Computed values

At the PBEsol level, a (010) film of Y3Au2Zn3 (about 10 Å thick (on the ordered crystal's own axes)) shows a work function Φ of 3.24 eV.